* CaGaGeH [P3m1], (11-20) surface, 6.2 Å film: optB86b-vdW theoretical band gap 0.3 eV
* rhombohedral AgCuBr2 [No. 160], substitutional Hg on the Ag site (Hg_Ag), 1-in-7 replacement: HSE (remark: doubtful: differences from other cells or methods may come from unequal k-meshes, smearings or other settings) total magnetic moment per cell 1 μB, largest single-site spin moment (m_max) 0.201 μB
* HfZrN2 [P4/mmm]: PET-OMat-S (machine-learned potential) formation energy from the elements -1.8 eV/atom
* MnBi2Te4, substitutional Sn on the Bi site (Sn_Bi) in a sheet, 12.5% Sn-doped: LAK (remark: doubtful) work function Φ 4.9 eV
* orthorhombic ordered Sn0.5Si0.5O2 [No. 20]: HSE06@PBE theoretical band gap 4.9 eV
* orthorhombic La3Al11 [No. 71]: GGA-PBEsol electronic density of states near the Fermi level (within about 0.4 eV) 0.364 states/eV per atom
* monoclinic ordered Ga0.75Al0.25P0.25As0.75 [No. 8], (010) slab, thickness t = 9.9 Å: r²SCAN valence band maximum below the vacuum level 5.4 eV
* rhombohedral ZnGeN2 [No. 160]: GGA-PBE lattice parameter a 3.224 Å, c-axis length 15.97 Å
* RbLaF4 [R-3m]: PBEsol+D3(BJ) incompressibility 50 GPa
* Bi2Sb2SeTe5 [Cm], sheet, 2 layers: PBE+D3 (remark: doubtful) electron affinity 4.3 eV
* trigonal CdCu3S4 [No. 156], neutral vacant S site (Va_S) (site 4 of 4), 32 atoms/cell: GGA-PBE electronic density of states near the Fermi level (within about 0.4 eV) 0.572 states/eV per atom
* BaSrHfTiO6 [Pmmm]: GGA-PBEsol incompressibility 176 GPa